Simulation summary

## Al3CoNiPt (space group #99)
r2SCAN meta-GGA results
cell volume per atom: 12 A^3/atom

## SiSe2F5 (space group C2/m), +2.25% shear strain between [100] and [010]
r2SCAN+D3(BJ) results
nearest-neighbor distance averaged over all atoms: 1.841 Å
shortest Se nearest-neighbour distance: 2.344 Å
largest Se–ligand distance in the first coordination shell: 2.730 Å

## copper germanide (Cu3Ge) (space group #123), using the Pd3Ge cell parameters
WC results
DOS within ~0.4 eV of EF: 0.363 states/eV per atom

## Al3GaAs3Sb (space group #8), under biaxial strain of -1% in the (100) plane
PBEsol+D3 results
computed lowest direct band-gap energy E_dir: 0.941 eV